Computed values

Compound	Case	Method	Remark	Result
a-InGaZnO4 (cooling rate 270 K/ps)	Zn atom (bonded to 5 O; to 4 O without the defect; 3.70 Å from the defect) at an O vacancy (charge +2; the missing O was bonded to 1 In and 2 Ga; nearest metals Ga at 1.6 Å, Ga at 2.1 Å, In at 2.3 Å, In at 3.3 Å and Zn at 3.6 Å)	HSE06 on r²SCAN geometries	such values missed their lab check; a learned potential made the glass; includes a lasting rearrangement of the glass	QCC C_Q for Zn-67 26.4 MHz
a-In–Ga–Zn–O with cation ratio In:Ga:Zn = 2:1:3	Zn atom (bonded to 4 O; 3.66 Å from the defect) at an O vacancy holding one H (charge -1; as H on metal; the missing O was bonded to 1 In, 2 Ga and 1 Zn; nearest metals Ga at 1.3 Å, In at 1.7 Å, Zn at 2.7 Å, Ga at 3.1 Å and Zn at 3.3 Å)	r2SCAN	such values missed their lab check; a learned potential made the glass; metals trap two of the electrons, and in HSE06 such forms are almost never as stable as charge +1	QCC C_Q for Zn-67 26.5 MHz; η_Q 0.23
a-In–Ga–Zn–O with cation ratio In:Ga:Zn = 1:1:2	Zn atom (bonded to 4 O; 3.87 Å from the defect) at an O vacancy (charge +2; the missing O was bonded to 1 In and 3 Zn; nearest metals Zn at 2.0 Å, Zn at 2.0 Å, Zn at 2.3 Å, In at 2.4 Å and In at 3.3 Å)	HSE06 on r²SCAN geometries	such values missed their lab check; a learned potential made the glass; includes a lasting rearrangement of the glass	QCC C_Q for Zn-67 -23.8 MHz
a-In–Ga–Zn–O with cation ratio In:Ga:Zn = 1:3:2	Zn atom (with a share of the trapped electrons; neighbours O at 1.98, 1.99 and 2.02 Å; nearest metal Ga at 2.36 Å; 4.23 Å from the defect) at an O vacancy holding one H (charge -1; as H on metal; the missing O was bonded to 2 In, 1 Ga and 1 Zn; nearest metals Ga at 1.8 Å, In at 1.9 Å, Zn at 2.6 Å, In at 3.0 Å and Ga at 3.6 Å)	HSE06 on r²SCAN geometries	such values missed their lab check; a learned potential made the glass; it may ionize in a larger cell; metals trap two of the electrons, and in HSE06 such forms are almost never as stable as charge +1	QCC C_Q for Zn-67 13.1 MHz; η_Q 0.58
a-In–Ga–Zn–O with cation ratio In:Ga:Zn = 4:2:3	Zn atom (neighbours O at 1.85, 1.87 and 1.91 Å; nearest metal In at 3.01 Å; 2.28 Å from the defect) at an O vacancy (charge +2; the missing O was bonded to 1 In, 1 Ga and 2 Zn; nearest metals Zn at 2.3 Å, Zn at 2.3 Å, Ga at 2.9 Å, Ga at 3.2 Å and In at 3.7 Å)	LAK on r²SCAN geometries	such values missed their lab check; a learned potential made the glass; includes a lasting rearrangement of the glass	QCC C_Q for Zn-67 60.5 MHz; η_Q 0.20
amorphous ternary oxide containing gallium and zinc in a mole ratio of 1 to 5	Zn atom (with a share of the trapped electrons; neighbours O at 1.94, 1.95 and 1.99 Å; nearest metal Zn at 2.58 Å; 2.07 Å from the defect) at an O vacancy (charge 0; the missing O was bonded to 4 Zn; nearest metals Zn at 1.5 Å, Zn at 1.7 Å, Zn at 2.0 Å, Zn at 2.1 Å and Zn at 2.8 Å)	LAK on r²SCAN geometries	such values missed their lab check; a learned potential made the glass	QCC C_Q for Zn-67 21.0 MHz; η_Q 0.45
amorphous ternary oxide containing indium and zinc in a mole ratio of 1 to 1	Zn atom (neighbours O at 1.94, 1.97 and 2.11 Å; H at 1.77 and 1.79 Å; nearest metal In at 2.87 Å; 1.77 Å from the defect) at an O vacancy holding two H (charge 0; as two H on metals; the missing O was bonded to 3 In and 1 Zn; nearest metals Zn at 1.9 Å, In at 2.1 Å, In at 2.2 Å, In at 2.7 Å and Zn at 3.2 Å)	r2SCAN	such values missed their lab check; a learned potential made the glass	QCC C_Q for Zn-67 23.5 MHz; η_Q 0.25
a-In–Ga–Zn–O with cation ratio In:Ga:Zn = 3:1:1	Zn atom (bonded to 4 O; 3.71 Å from the defect) at an O vacancy holding one H (charge -1; as H on metal; the missing O was bonded to 3 In and 1 Ga; nearest metals Ga at 1.7 Å, In at 2.4 Å, In at 2.6 Å, In at 2.9 Å and In at 3.4 Å)	HSE06 on r²SCAN geometries	such values missed their lab check; a learned potential made the glass; it may ionize in a larger cell; metals trap two of the electrons, and in HSE06 such forms are almost never as stable as charge +1; includes a lasting rearrangement of the glass	QCC C_Q for Zn-67 -28.0 MHz
amorphous In-Ga-Zn oxide (In:Ga:Zn = 1:3:6)	Zn atom (bonded to 5 O; 3.74 Å from the defect) at interstitial H (charge -1; as a hydroxyl; nearest metals Zn at 2.4 Å, Zn at 2.4 Å, Zn at 2.6 Å, Ga at 2.7 Å and Ga at 2.8 Å)	r2SCAN	such values missed their lab check; a learned potential made the glass; metals trap two of the electrons, and in HSE06 such forms are almost never as stable as charge +1; includes a lasting rearrangement of the glass	QCC C_Q for Zn-67 10.9 MHz; η_Q 0.88
a-In–Ga–Zn–O with cation ratio In:Ga:Zn = 2:1:2	Zn atom (bonded to 3 O; to 4 O without the defect; 2.68 Å from the defect) at interstitial H (charge -1; as a hydroxyl; nearest metals Ga at 2.5 Å, Ga at 2.6 Å, Zn at 2.7 Å, Zn at 2.7 Å and Zn at 3.0 Å)	LAK on r²SCAN geometries	such values missed their lab check; a learned potential made the glass; it may ionize in a larger cell; metals trap two of the electrons, and in HSE06 such forms are almost never as stable as charge +1; includes a lasting rearrangement of the glass	QCC C_Q for Zn-67 -9.2 MHz
amorphous ternary oxide containing indium and zinc in a mole ratio of 1 to 3	Zn atom (bonded to 4 O; 3.68 Å from the defect) at interstitial H (charge -1; as a hydroxyl; nearest metals In at 2.4 Å, Zn at 2.5 Å, Zn at 2.6 Å, Zn at 2.8 Å and Zn at 2.9 Å)	HSE06 on r²SCAN geometries	such values missed their lab check; a learned potential made the glass; it may ionize in a larger cell; metals trap two of the electrons, and in HSE06 such forms are almost never as stable as charge +1; includes a lasting rearrangement of the glass	QCC C_Q for Zn-67 15.7 MHz
a-In–Ga–Zn–O with cation ratio In:Ga:Zn = 1:1:4	Zn atom (bonded to 4 O; 2.42 Å from the defect) at an O vacancy holding two H (charge 0; as two H on metals; the missing O was bonded to 1 In and 3 Zn; nearest metals Zn at 1.9 Å, Zn at 2.1 Å, Zn at 2.3 Å, In at 2.6 Å and Zn at 3.1 Å)	r2SCAN	such values missed their lab check; a learned potential made the glass	QCC C_Q for Zn-67 22.6 MHz; η_Q 0.48